1. hexagonal YNb₃Se₆ [P6₃/mcm, no. 193]: r²SCAN formation energy from the elements -1.34 eV/atom
2. rhombohedral LaNiAl₄Ge₂ [R3̄m, no. 166]: r²SCAN formation energy from the elements -0.57 eV/atom
3. rhombohedral La₂Zr₃Zn₂ [R3m, no. 160]: r²SCAN formation energy from the elements -0.10 eV/atom
4. LiTl3F4 [Pmn21]: r²SCAN formation energy from the elements -2.16 eV/atom
5. triclinic MnIn₂CrO₆ [P1, no. 1]: r²SCAN+U formation energy from the elements -2.01 eV/atom
6. tetragonal Ni₂PtCu [I4̄m2, no. 119]: r²SCAN formation energy from the elements -0.08 eV/atom
7. orthorhombic CaBiGaO₄ [Cmcm, no. 63]: r²SCAN formation energy from the elements -2.08 eV/atom
8. rhombohedral ordered NaBa₀.₅Sr₀.₅Br₃ [R3, no. 146]: r²SCAN+rVV10 formation energy from the elements -2.15 eV/atom
9. cubic Fr₂Pb₂O₃ [I2₁3, no. 199]: r²SCAN+rVV10 formation energy from the elements -1.38 eV/atom
10. tetragonal Fe₂MnAl [P4/mmm, no. 123]: r²SCAN formation energy from the elements -0.05 eV/atom
11. orthorhombic Nb₂Co₃Ru₃ [Pmmm, no. 47]: r²SCAN formation energy from the elements -0.10 eV/atom
12. Na3Hg2PdO6 [C2/m]: r²SCAN formation energy from the elements -0.91 eV/atom
13. CaBeTeO5 [C2/c]: r²SCAN formation energy from the elements -2.20 eV/atom
14. tetragonal Sc₅Au₂Sb [I4/mcm, no. 140]: r²SCAN formation energy from the elements -0.80 eV/atom
15. orthorhombic Y₂PdSi₃ [Imm2, no. 44]: r²SCAN formation energy from the elements -0.91 eV/atom
16. monoclinic FrRbCu₂Po₂ [Cm, no. 8]: r²SCAN+rVV10 formation energy from the elements -0.51 eV/atom
17. cubic Li₂CdSn [F4̄3m, no. 216]: r²SCAN formation energy from the elements -0.36 eV/atom
18. monoclinic Bi₂Mo₃O₁₂ [C2/c, no. 15]: r²SCAN formation energy from the elements -1.91 eV/atom
19. La2Pd3GaSn4 [P-4m2]: r²SCAN formation energy from the elements -0.79 eV/atom
20. monoclinic AgHg₂Br₅ [Cm, no. 8]: r²SCAN+rVV10 formation energy from the elements -0.47 eV/atom
21. orthorhombic Sc₆Co₂Ni [Immm, no. 71]: r²SCAN formation energy from the elements -0.19 eV/atom
22. monoclinic Ga₂TeS₂ [Cc, no. 9]: r²SCAN formation energy from the elements -0.62 eV/atom
23. orthorhombic K₂Pa₂Te₅ [Cmce, no. 64]: r²SCAN+rVV10 formation energy from the elements -1.20 eV/atom
24. monoclinic AgGaSn₃ [C2/m, no. 12]: r²SCAN formation energy from the elements 0.17 eV/atom
25. orthorhombic UFe₂B₆ [Immm, no. 71]: r²SCAN formation energy from the elements -0.45 eV/atom
26. tetragonal CrSnMoO₆ [P4₂nm, no. 102]: r²SCAN+U formation energy from the elements -2.08 eV/atom
27. monoclinic KCdNiCl₆ [C2, no. 5]: r²SCAN+U+rVV10 formation energy from the elements -1.21 eV/atom
28. rhombohedral Sc₂Ni₃Si [R3̄m, no. 166]: r²SCAN formation energy from the elements -0.71 eV/atom
29. tetragonal NiCr₂PaO₈ [I4̄m2, no. 119]: r²SCAN+U formation energy from the elements -2.21 eV/atom
30. C8H16N2O6Zn [P21/c]: r²SCAN+rVV10 formation energy from the elements -0.56 eV/atom
31. monoclinic AuRhSe₄ [P2/m, no. 10]: r²SCAN formation energy from the elements -0.35 eV/atom
32. monoclinic BaAg₃Si₂ [C2/m, no. 12]: r²SCAN formation energy from the elements -0.17 eV/atom